Calculated properties

Crystal  Space group  System  Theory  Theoretical Eg [eV]
In6WO12  R-3, rhombohedral  -  mBJ  3.97
C2H4N2Se2  P21/c  on the lattice of C2H4N2S2  rVV10  1.47
Ba2MnZn2As2O2  I4/mmm  spins ferromagnetic  r2SCAN  0.00
Ba3As2Sb  P-62m, hexagonal  -1.2% (10-10) biaxial strain  GW (G0W0@r2SCAN)  1.08
Ge3SbO4F3  P1, triclinic  -  evGW@r2SCAN  4.96
Ti4RuRh  P4/mmm, tetragonal  with the lattice vectors of Zr4RuRh  HSE06  0.00
AuRhSe2  P63/mmc, hexagonal  -  r2SCANh  0.88
Nb2WReS8  Pmm2, orthorhombic  with the lattice vectors of Nb2WReSe8  r2SCAN  0.00
Co4Ge  C2/c, monoclinic  ferromagnetic configuration  HISS  0.00
Na2ScAsSe2S2  P2/m  -  MS2  1.38
Fe2In3  P-3m1, trigonal  +1% (0001) biaxial strain  AM05  0.00
NbCuAl  Imma  on the lattice of ZrCuAl  HSE06  0.00
In2Ga3P4As  Cm, monoclinic  at 6 gigapascals  PBEsol  1.14
C2N4O4S3  C2/c  -  HSE06+D3  2.80
AgGa3AsPSe2  P1  -  HSE06  1.26
Ag2CdGeS2Se2  Fmm2, orthorhombic  -  HSE06  1.14
Na2LiCa6N3Se3  C2/m, monoclinic  -  HSE06  1.79
ScNbMnFe  P42/mmc, tetragonal  -  PBEsol+SOC  0.00
Ca2Ta2Ni11Pd  I4/mmm, tetragonal  -  LDA  0.00
Ir3Pd2Cu  P-3m1  at 3 GPa  HSE06  0.00
Pt5Ga3  Pbam, orthorhombic  -1% axial strain in the [001] direction  PBEsol  0.00
MnIn12  Im-3, cubic  at 2 gigapascals  LDA (VWN)  0.00
Ba2YInAg2S2Se4  C2/m, monoclinic  +1.5% axial strain in the [100] direction  r2SCAN0  2.32
Rb2NaTa3O9  P-3m1, trigonal  -  HSE06  3.48
ordered Mg0.5Zn0.5S  P-4m2, tetragonal  +1.5% (001) biaxial strain  DD-r2SCANH  4.42
PbZrO3  R-3c, rhombohedral  -  HSE12s  3.90
Sc2H2IBr3  P3m1, trigonal  -  sX-LDA  2.84
CaCdPH  P63mc, hexagonal  -2% (0001) biaxial strain  DD-RSH-CAM  1.95
Ge3Cl2Br4  P-3m1, trigonal  +2.4% (0001) biaxial strain  HLE17  3.01
C6H10O6  C2  at 6 GPa  HSE06+D3  5.72
LaAgTiO4  P4/nmm, tetragonal  -  mBEEF  2.00
C2N2Te  Cmce, orthorhombic  at 3 gigapascals  r2SCAN+D3(BJ)  3.08